MACE-MPA-0 (machine-learned potential) predicts that tetragonal AuGaS2 (I-42d, no. 122) has an E_form of -0.37 eV atom⁻¹.
GFN1-xTB (tight binding) gives In6P5As (P-4m2) a G_VRH of 22.87 GPa, a Young's modulus (Voigt–Reuss–Hill average) of 61.43 GPa, an elastic stiffness coefficient c11 of 101.0 GPa, an elastic stiffness coefficient c12 of 39.80 GPa, an elastic stiffness coefficient c13 of 54.73 GPa and an elastic stiffness coefficient c33 of 85.59 GPa.
PBEsol gives trigonal SrLaAg2Ga2 (P-3m1, no. 164) an elastic stiffness coefficient c33 of 44.16 GPa, an elastic stiffness coefficient c44 of 15.55 GPa, a direction-averaged Drude plasma frequency of 3.909 eV, a Drude plasma frequency for light polarized in the basal plane of 4.099 eV, an intraband plasma frequency ωp (E ∥ c) of 3.498 eV and a direction-averaged ρλ of 13.89 10⁻¹⁶ Ω m².
vdW-DF-cx predicts that cubic ordered Mg0.75Hg0.25S (P-43m, no. 215) has a compression modulus of 55 GPa.
optB88-vdW gives YLuSbTe (C2/m) (remark: doubtful: it includes the strain energy of another functional's geometry) an energy relative to the composition-weighted average of Y2SbTe and Lu2SbTe in their R-3m forms of 0.235 meV per atom.
When unstrained Ga2O3 (C2/m) is measured, the static permittivity is 10 (approximate). PBEsol gives Rh2O3(II)-type gallium(III) oxide (-1% biaxial strain in the (100) plane) a low-frequency dielectric constant of 16.8.
vdW-DF2 gives monoclinic BaCu2SiTe3Se (Cm, no. 8) (remark: doubtful: it relaxed to a cell whose proportions differ from the given one's by over 8%) a calculated band-gap energy of 0.10 eV.
r2SCAN gives Ti4WCo3 (P4/mmm) an average volume per atom of 13.7 Å³ per atom.
LDA predicts that MgGa2Se2STe (P1) has a directionally averaged hole effective mass (harmonic mean) of 0.355 m_e and an energy relative to the composition-weighted average of MgGa2Se3Te and MgGa2S3Te in their P1 forms of 3.970 meV per atom.
HSE06 predicts that CaAg2S2 (I41/amd) has an average volume per atom of 22.0 Å³ per atom.
HSE06 predicts that trigonal Rb2NaTa3O9 (P-3m1, no. 164) has an average volume per atom of 12.8 Å³ per atom.
PBEsol gives tetragonal SiS2 (I-42d) (-1.6% biaxial strain in the (100) plane) a strain energy of 2.647 meV per atom and an average of the two in-plane principal stresses (tension taken as positive) of -1.255 GPa.
GLLB-SC predicts that trigonal MgCd2O3 (P-3m1, no. 164) (-1.5% biaxial strain in the (0001) plane) has a calculated minimum vertical band gap of 2.108 eV.
HSE06+BSE gives rhombohedral magnesium cyanamide (MgCN2) (R-3m, no. 166) (+3% uniaxial strain along [0001], other dimensions held) a lowest direct exciton binding energy of 1.759 eV, a first bright exciton energy EX of 5.320 eV and a BSE refractive index at 589 nm of 1.922.
PBEsol+DMFT gives tetragonal Co2HfSi2 (I4/mmm, no. 139) a long-time d-shell moment in the paramagnet (maximum over sites) of 0.122 μ_B, a largest instantaneous d-shell moment m_inst of 1.347 μ_B and a quasiparticle mass enhancement of 1.235.
vdW-DF2 predicts that cubic argon (Ar) (Pm-3n, no. 223) (at 1.5 GPa) (remark: doubtful: the pseudopotential, basis or grid may have caused an error; without LO-TO splitting) has a highest-frequency Γ mode without LO–TO splitting of 174 cm⁻¹.